Calculated properties

wurtzite-type AlN ((0001) film at -3% biaxial strain) was studied in r²SCAN+rVV10 (remark: not checked against measurements), where its longitudinal wave velocity along the c axis at constant electric displacement equals 11.93 km s⁻¹. one nitrogen atom incorporated on the nickel sublattice of NiAl at 2.1 Å below the Al/Ni-terminated (110) face (N relaxes off the site) was studied in rev-vdW-DF2 (remark: metastable, as the impurity lies lower away from the site), where its z(N) − z(top atoms of clean surface) equals -2.14 Å, its N offset from the lattice site equals 1.23 Å, its nearest-neighbor N–Ni distance equals 1.95 Å, its nearest-neighbor N–Al distance equals 1.95 Å, its atoms-in-molecules (AIM) charge of nitrogen equals -2.12 e and its largest atomic displacement in the host lattice equals 0.29 Å.